DFT results

Formula, Symmetry, Method, Result, measured
AcFeO3, Imma, HSE06, computed minimum direct band gap 3.75 eV, -
CsHgSb, C2/m, HSE06, computed minimum direct band gap 0.85 eV; computed SOC-corrected band gap 0.87 eV, -
AcHO, Pnma, HSE06, computed minimum direct band gap 5.06 eV, -
SnTe, Pnma, HSE06, computed minimum direct band gap 0.95 eV, "SnTe (NaCl type, Fm-3m): band gap 0.3 eV"